Al4 cluster adsorbed on monolayer MoSe2, most stable three-dimensional or standing geometry by r2SCAN+rVV10 → min. d(Al–Al), intracluster 2.49 angstrom, min. distance to a surface selenium atom 2.55 angstrom, net Bader charge of the cluster 1.16 e, Hirshfeld net spin population N↑ − N↓ of the cluster 0.0 Bohr magnetons, cluster/support interaction energy with the isolated cluster kept at its adsorbed geometry (positive for attraction) 1.60 eV